Calculated properties

| Compound | Space group | Case | Functional | Remark | Result |
|---|---|---|---|---|---|
| tetragonal perovskite barium metatitanate | - | Ga(Ba) | DD-RSH-CAM | the perfect host is probably unstable at 0 K | shortest Ga–O bond length, q = +1 1.88 angstrom; displacement of Ga from the lattice site in charge state +1 1.35 angstrom; shortest Ga–O bond length, q = -1 2.36 angstrom; displacement of Ga from the lattice site in charge state -1 0.44 angstrom |
| orthorhombic hafnium zirconate (HfZrO4) | Cmmm | Ga(Zr) | HSE06 | - | shortest Ga–O bond length, q = +3 1.81 angstrom; displacement of Ga from the lattice site in charge state +3 1.34 angstrom |